First-principles data

* an O vacancy in amorphous In-Al-Zn oxide (In:Al:Zn = 3:1:2): HISS (remark: a learned potential made the glass; leaves out levels buried in the valence band; some of its traps are shallow in r2SCAN, and may ionise in a larger cell) std. dev. over sites of the occupied defect KS level, charge 0 0.63 eV